With PBEsol, we obtain for Pd8TeS (P-4) (+3% shear strain between [110] and [001]) a calculated band-gap energy of 0.0 eV.
With SOGGA11, we obtain for In4GaN5 (I-4) (-1.2% biaxial strain in the (001) plane) a volume of 15 A^3/atom.